PBEsol gives Si: silicon with 1 C and 4 O added, structure 978f69 an energy referenced to the starting point of -2.89 eV.